## amorphous InGaZnO4 cooled from the melt at 3 K/ps, Ga atom (bonded to 4 O; 2.96 Å from the defect) at interstitial H (charge -1; as H on metal; nearest metals Zn at 1.6 Å, Zn at 1.8 Å, Ga at 2.8 Å, Ga at 3.0 Å and In at 3.1 Å)
HSE06 on r²SCAN geometries results
remark: such values missed their lab check; a learned potential made the glass; usually not the lowest form at this charge
quadrupole coupling C_Q of ⁷¹Ga: 14.0 MHz